First-principles data

1. Ba2CuP2O8, (001) surface slab, ca. 13 Å thick, outermost oxygen exchanged for selenium: HSE06 E_vac − E_CBM 6.33 eV